Measurements on TaN (P-62m) find a density of 14.1 g/cm³ (hexagonal, directly measured, not X-ray density) and a cohesive energy of 7.8 eV per atom (hexagonal, atomization enthalpy at 298 K, thermochemical cycle). With r²SCAN, we obtain for TaN (P-62m) a crystal density of 14.25 g/cm3, an energy above the convex hull of competing phases of -108 meV/atom, a cohesive energy of 7.73 eV per atom and an electronic density of states at the Fermi level N(E_F) of 0.08 per eV per atom.

With r²SCAN, we obtain for the LiGa7N7H (11-20) surface (P3m1) a valence band maximum below the vacuum level of 4.72 eV.

Calculations on the sodium bismuth tungsten oxide NaBiW2O8 (P-1) with r²SCAN yield a shear modulus of 30 GPa and a Young's modulus of 77 GPa.

With r²SCAN, we obtain for the calcium nickel oxide CaNi3O5 (P21/m) a maximum on-site magnetic moment of 1.23 μ_B, a magnetization of 0.00 T, a magnitude of the spin polarisation of the Fermi-level density of states of 0.00 % and a magnetic energy difference ΔE = E_other − E_FM (lowest-energy other order) of -20 meV per magnetic atom.